Simulation summary

[revPBE+D3(BJ)] corundum-type In2O3 [R-3c], (0001) surface, 4.9 Å film: electron affinity = 4.08 eV; vs lab value: In2O3 (Ia-3): electron affinity 4.5 eV